With r²SCAN shifted to the HSE06 gap, we obtain for heidornite (Na2Ca3B5O18S2H2Cl) a refractive index at 589 nm (at 30° from c) of 1.61, a refractive index at 589 nm (along b) of 1.61 and a refractive index at 589 nm (at 27° from a) of 1.63.
Calculations on CaYPd8B2 (P6/mmm) with r2SCAN yield an interband ε2 (0.5 eV) of 42, an interband ε2 (0.75 eV) of 39, an interband ε2 (1 eV) of 37, an interband ε2 (1.25 eV) of 32, an interband ε2 (1.5 eV) of 28 and an interband ε2 (2 eV) of 19.
Calculations on ULi2At6 (P-31m, No. 162) with r²SCAN+rVV10 yield a net magnetic moment of 0.0 μB per atom.
With r2SCAN, we obtain for Ir12VHf3 (P4/mmm, No. 123) a wavelength (dip in reflectance) of 400 nm and a reflectance (dip in reflectance) of 51 %.
Calculations on NiMg11Sr (C2/m, No. 12) with r2SCAN yield an elastic constant (C11) of 66.6 GPa, an elastic constant (C12) of 26.1 GPa, an elastic constant (C13) of 24.0 GPa, an elastic constant (C22) of 64.0 GPa, an elastic constant (C23) of 33.3 GPa and an elastic constant (C33) of 60.2 GPa.
With r²SCAN+U shifted to the HSE06 gap, we obtain for MgMnFeO4 (P4122) a calculated onset above band gap of 0.41 eV, an onset of direct absorption at 10 per μm of 3.45 eV, a direct absorption at 589 nm of 0.00 per μm and an efficiency of an ideal solar cell 0.5 μm thick by direct absorption of 8.0 %.
Calculations on Ba2CoIr (R3m) with r²SCAN+rVV10 yield a magnetisation of 0.21 T and a spin polarisation at Fermi level of 27 %.
Calculations on Ca2PtGe3 (Fmmm) with r2SCAN yield an electrons per atom (filled shells, Pt 5d) of 9.2, a band centre from the Fermi level (filled shells, Pt 5d) of -3.35 eV, an electrons per atom (filled shells, Ge 4s) of 1.5, a band centre from the Fermi level (filled shells, Ge 4s) of -8.85 eV, an electrons per atom (filled shells, Ge 4p) of 3.3 and a band centre from the Fermi level (filled shells, Ge 4p) of -3.02 eV.
Calculations on NiCo2MgC (P4/mmm, No. 123) with r2SCAN yield an interband ε2 (0.5 eV) of 27, an interband ε2 (0.75 eV) of 31, an interband ε2 (1 eV) of 28, an interband ε2 (1.25 eV) of 33, an interband ε2 (1.5 eV) of 36 and an interband ε2 (2 eV) of 19.
Calculations on Sn3InRh4Ba2 (P-4m2, No. 115) with r2SCAN yield a unscreened plasma energy of free electrons of 3.52 eV, a least unscreened plasma energy over polarisations of 2.72 eV, a lowest plasmon of 11.46 eV, a plasmonic quality −ε1/ε2 at 633 nm of 0.12, a sunlight absorbed by an opaque piece of 40 % and a daylight through a 10 nm film of 29 %.
Calculations on Cu3Pt2Sr (P6/mmm, No. 191) with r2SCAN yield a shear modulus of 50.7 GPa, a Young's modulus of 134 GPa, a Poisson ratio of 0.32, a density of 10.9 g/cm³, a hydrostatic bulk modulus of 120 GPa and a universal anisotropy index of 0.27.
Calculations on UAsSe (P4/nmm) with r2SCAN yield a wavelength (dip in reflectance) of 510 nm and a reflectance (dip in reflectance) of 28 %.